## Mg-for-Al substitution at the Σ5 (310)[001] symmetric tilt grain boundary in NiAl of CsCl type, Al-site substitution at the loosest site, GB area per solute 0.78 nm²
r²SCAN results
remark: not checked against measurements
segregation energy relative to a substitutional site in bulk NiAl (negative = favorable segregation): -0.38 eV

## Cl + Rb system (two neutral atoms in free space), head-on impact, CM-frame energies, lowest electronic state obtained
scalar-relativistic ωB97M-V results
remark: not checked against measurements
apsis of the collision at 1000 eV: 0.534 Å
apsis of the collision at 3000 eV: 0.3583 Å

## YAG (Y3Al5O12), B(Al), Wyckoff 24d, CN = 4 (O), d_avg = 1.77 Å
r²SCAN with HSE06 band edges + a polaron self-interaction correction results
remark: a charge may not be stable
no-phonon line energy for electron trapping by the defect in charge state +1: 4.79 eV
Franck-Condon shift d_FC for capture of an electron by a center of charge +1: 1.60 eV
⟨ħω⟩ (e⁻ capture, initial q = +1): 76 meV
lower bound on the electron–phonon coupling strength (Huang–Rhys S) for electron capture at defect charge +1: 21.0
classical electron capture barrier ΔE_b (initial charge +1): 1.59 eV
emission bandwidth at 300 K for electron capture by a center of charge +1: 0.87 eV

## AlN, Al(N), q = 0, S = 1, approx. C3v
DD-PBE0 on HSE06 geometries results
remark: such values missed their lab check; not corrected for spin contamination
ZFS parameter D (spin-spin only): 3613 MHz
magnitude of the spin-spin contribution to the fine-structure parameter E: 0.00 MHz

## Ge at the Σ5 symmetric tilt grain boundary on the (310) plane with [001] tilt axis in fcc Cu, segregation site: most compressed Cu, boundary area per solute atom = 0.81 nm²
r²SCAN results
remark: this method missed its lab check
solute binding energy relative to a substitutional site in bulk Cu, negative if bound: -0.37 eV

## InGaZnO4 in a low-density amorphous state at 5.53 g/cm³, In atom (with a share of the trapped electrons; neighbours O at 2.20, 2.24, 2.26 and 2.34 Å; nearest metal Zn at 2.70 Å; 3.88 Å from the defect) at interstitial H (charge -1; as a hydroxyl; nearest metals In at 2.5 Å, In at 2.7 Å, Ga at 2.9 Å, In at 3.0 Å and Ga at 3.0 Å)
r²SCAN results
remark: a learned potential made the glass; it may ionize in a larger cell; metals trap two of the electrons, and in HSE06 such forms are almost never as stable as charge +1
defect-induced increase in the s-electron population of the atom's sphere: 0.18

## cubic BAs (F-43m), P on B's site, neutral
PBEsol (partly with r²SCAN force constants) + T-matrix results
remark: not checked against measurements; rough, as its electronic state depends on the k-points; the force constants are rough
phonon frequency at the scattering resonance: 2.3 THz

## hafnon (HfSiO4), B(Si), charge 0, spin 1/2, about Cs symmetry, nucleus: Hf with 8 O at 2.12 to 2.31 Å, 4.42 Å from the atom with the most spin
DD-PBE0 on HSE06 geometries results
Voronoi spin population of the atom: -0.001 electrons

## gas-phase adduct of MoO2Cl2 with HCOOH preceding protonolysis to MoO2(HCOO)Cl and HCl, spin singlet
PBE0-D3(BJ)//ωB97X-D3(BJ) results
remark: not checked against measurements
relative enthalpy at 298 K (vs. separated reactants): -37.9 kJ/mol

## dissociation of MoF2Cl into MoFCl and F in the gas phase
r²SCAN-D4//ωB97X-D3(BJ) results
remark: not checked against measurements
energy required to break the bond at T = 0 K: 5.39 eV

## the reaction CH3N* → CH3* + N* on Si-terminated MnP-type RhSi(011) (axes b < a < c)
r²SCAN+rVV10//rev-vdW-DF2 results
remark: not checked against measurements
energy of reaction with all species adsorbed separately: -0.07 eV

## clean Si(001)-2×1, strained by −1.5% in its plane, reaction SiH4(g) → SiH3* + H* (dissociative adsorption) at the two atoms of one dimer (bare Si and bare Si), 2.29 nm² cell
transition-state theory on HSE06-D3(BJ)//r²SCAN+rVV10 results
remark: r2SCAN+rVV10 missed its lab check on barriers
log10 of the surface reaction rate constant in s⁻¹, starting from the adsorbed state, at 800 °C: 10.6
log10 of the surface reaction rate constant in s⁻¹, starting from the adsorbed state, at 1000 °C: 10.8

## RuAl (Pm-3m), vacancy-mediated Fe diffusion, Ru-substitutional, in a pair with V_Ru, rich limits at Δμ_i = 0 or zero vacancy formation energy, whichever is reached first, without other compounds
r²SCAN results
remark: this method missed its lab check; an upper bound; diffusion in real samples may be far faster
diffusion activation energy at the equilibrium vacancy concentration under Ru-rich conditions: 3.99 eV
diffusion activation energy at the equilibrium vacancy concentration under Al-rich conditions: 2.57 eV

## the reaction HCO* → CH* + O* on Co/Si-terminated CoSi(100) precovered with 13.7 Si per nm², 1.17 nm² cell
rev-vdW-DF2 results
remark: this method missed its lab check on clean surfaces' barriers; the barrier may be far too high, as the path may not begin at the reactant's lowest pose
reverse barrier referenced to the products adsorbed separately: 2.52 eV

## Si(OH)2O(SiH2O) ring + OH⁻ reaction (aqueous, Si-O cleavage at Si(OH)2-O, strained SiO2 cluster model), 3 additional explicit H₂O, etchant at 1 mol L⁻¹, associative reaction path
LC-ωPBE-D3(BJ)/SMD//B3LYP-D4 results
remark: this method missed its lab check; the change with temperature is unreliable
base-10 logarithm of the per-bond Eyring rate in s⁻¹ at 80 °C and an etchant concentration of 1 mol L⁻¹: 6.7

## monolayer In2S3 in the α-In2Se3 structure, biaxial strain ε = +2%, relaxation started from a polar configuration, tetrahedrally coordinated metal below and octahedrally coordinated metal above
PBEsol results
remark: not checked against measurements
lattice parameter: 3.938 Å
thickness d (outermost atomic plane to outermost atomic plane): 6.25 Å
height of the middle anion above the metals' mean: 0.405 Å
OOP 2D polarization (positive when pointing up): -12.96 pC/m
electrostatic potential step ΔV (upper minus lower vacuum): -1.464 V
mean in-plane 2D stress (positive if tensile): 2.05 N/m

## hydrogenated amorphous silicon nitride (SiN:H) with 20% H (modelled as Si44N62H26), one NH3 molecule, at one cell's bottleneck, in a ring of 7 Si and 7 N atoms, centred 1.45 Å from the nearest atom of the undisturbed glass, closest contact H to H 1.67 Å, at the transition state
r²SCAN+rVV10 results
remark: the glass is a bond-switching model; bonds of the glass change; for the intact gas, which may also react with the glass; a lower path may be missing
overall charge on the molecule by Bader partitioning: -0.01 e
maximum bond length in the molecule: 1.020 Å
maximum host-atom displacement: 1.26 Å
deformation energy of the glass: 1.62 eV
strain energy remaining after removal of the gas: 0.22 eV

## interstitial N atom at the commensurate interface between the Si-terminated (111) surfaces of NiSi2 and 3C-SiC, 1 solute per 1.13 nm², 9:13 surface unit cell match, twist angle 13.9°, SiC strain 2.9% and 2.9%
r²SCAN results
remark: this method missed its lab check; an idealized interface, with no sites tried inside the SiC; the conductor would break within itself first
Rice-Wang change in work of separation per solute atom, solute on the NiSi2 fracture surface (negative if embrittling): 0.95 eV
change in ideal work of separation per unit area on solute segregation, solute remaining on the NiSi2 surface: 0.13 J/m^2

## ZrO2:Si (3.12 cat%) in the monoclinic P21/c phase, zero external stress, random alloy modelled by one Zr31SiO64 SQS
HSE06 on r²SCAN+rVV10 geometries results
remark: not checked against measurements
total energy relative to the ferroelectric orthorhombic phase (Pca21): -61.8 meV per formula unit

## AlH(CH3)2Cl_ads → Al(CH3)2Cl_ads + H_ads on aluminum-terminated theta-phase CuAl2(001)
rev-vdW-DF2 results
remark: this method missed its lab check; an adsorbate has partly split
E_TS − E_IS, with the adsorbed reactant as initial state: 0.43 eV

## wet-etch step in which aqueous F⁻ breaks the Ge-O bond of the GeO2 cluster model Ge(OGeH3)(OH)2-OGeH3, 3 additional explicit H₂O, etchant at 1 mol L⁻¹, associative reaction path
PBE0-D3(BJ)/SMD//B3LYP-D4 results
remark: this method missed its lab check; the change with temperature is unreliable
base-10 logarithm of the per-bond Eyring rate in s⁻¹ at 80 °C and an etchant concentration of 1 mol L⁻¹: 0.6

## second TS in the Ge-O bond-breaking reaction of the GeO2 model cluster Ge(OH)3-OGe(OH)3 with H2PO4⁻(aq), 3 further explicit waters, etchant at 1 mol/L, associative path; at this point: H transfer
ωB97M-V/SMD//B3LYP-D4 results
Ge-O Wiberg bond order (bond to the leaving group): 0.43
IAO partial charge of the central Ge: 1.73 e
partial charge on the leaving oxygen from intrinsic atomic orbital analysis: -0.86 e

## gaseous TeH(vinyl), name: hydrido(vinyl)tellurium
ωB97M-V//ωB97X-D3(BJ) results
proportion of Te 5p character in the vertically ionised molecular orbital: 89 %
proportion of C 2p character in the vertically ionised molecular orbital: 10 %
√⟨r²⟩ of the orbital emptied upon vertical ionization: 1.8 Å

## amorphous InGaZnO_x (In/Ga/Zn molar ratio 2/1/2), O atom (bonded to 2 In and 2 Zn at 1.94 to 2.45 Å), melt-quench model no. 1, without defects
LAK on r²SCAN geometries results
remark: such values missed their lab check; a learned potential made the glass; the sign means little, as η is near 1
nuclear quadrupole coupling constant C_Q of ¹⁷O: -0.74 MHz

## gaseous Zn(C2H5)I, 10 Pa mixed with 100 Pa of N2
unimolecular rate theory on CCSD(T)//PBE0-D3(BJ) results
remark: the same calculation in ωB97M-V missed its lab check on main-group rates
common logarithm of the total one-step unimolecular decomposition rate constant, in s⁻¹, at 100 °C: -16.2
common logarithm of the total one-step unimolecular decomposition rate constant, in s⁻¹, at 200 °C: -10.1
common logarithm of the total one-step unimolecular decomposition rate constant, in s⁻¹, at 300 °C: -6.0
common logarithm of the total one-step unimolecular decomposition rate constant, in s⁻¹, at 400 °C: -3.1
temperature at which the total single-step unimolecular decomposition rate constant reaches 0.01 s⁻¹: 450 °C

## Ru (P6_3/mmc), bound vacancy–oxygen pair
RPBE on rescaled r²SCAN geometries results
remark: not checked against measurements
log10 of the vacancy-to-host-atom ratio at which half of the oxygen is trapped at 100 °C: -34.4
log10 of the vacancy-to-host-atom ratio at which half of the oxygen is trapped at 400 °C: -19.2
log10 of the vacancy-to-host-atom ratio at which half of the oxygen is trapped at 800 °C: -12.2

## NbC (Fm-3m), vacancy-mediated Cu diffusion, on the C sublattice, in a pair with one C vacancy
HSE06 on r²SCAN geometries results
remark: not checked against measurements; a hybrid on so coarse a k-mesh is unreliable in a metal; activation energies built on it missed their lab check
3D migration barrier: 2.67 eV

## tetragonal (P42/nmc) Hf0.5Zr0.5O2 with Ba on 9.38% of the cation sites and compensating vacancies on 4.69% of the O sites, stress-free, one quasi-random Zr15Hf14Ba3O61 cell
r²SCAN results
remark: not checked against measurements; the tetragonal cell is distorted, and is tetragonal only on average
calculated bandgap energy (counting any defect levels): 4.38 eV

## Pca2₁ ZrO2 with 6.25% In on cation sites, compensated by vacancies on 1.56% of O sites, single-domain (111) epitaxial film at +2% in-plane biaxial strain, single Zr30In2O63 SQS, 1 ∥ long axis, 3 ∥ polarization defined relative to the fluorite phase
r²SCAN results
remark: not checked against measurements
elastic constant C44: 73 GPa
elastic constant C55: 45 GPa
elastic constant C66: 87 GPa

## gaseous Hf(SH)3, name: tris(sulfanyl)hafnium
ωB97M-V without VV10//ωB97X-D3(BJ) results
net dipole moment: 0.92 D

## inward N diffusion at Mo(110), θ_N = 10.7 nm⁻² (6 atoms/cell), least-bound atom, IS: lowest subsurface minimum at depth ≤ 2.15 Å, FS: lowest minimum at depth 2.15–4.3 Å, rest of the adlayer still adsorbed
rev-vdW-DF2 results
remark: not checked against measurements
overall electronic energy barrier (w/o ZPVE): 1.82 eV
zero-point vibrational energy (ZPVE) correction to the barrier height: -0.02 eV
frequency factor at 300 °C: 7.3e+12 s⁻¹

## clean (110) facet of W, reaction MoCl5 → MoCl4* + Cl* at a full inhibitor layer of 1,2,4-triazole (bound by triazole → C2H3N3*; 2.7 per nm²), cell footprint 1.48 nm²
r²SCAN+rVV10 results
remark: not checked against measurements; an unconfirmed saddle; the inhibitors move aside, over an unknown barrier
apparent activation energy relative to the separated reactants: -3.34 eV
shift of the transition-state energy by the inhibitor, inhibited less uninhibited surface, each at its best site: 3.41 eV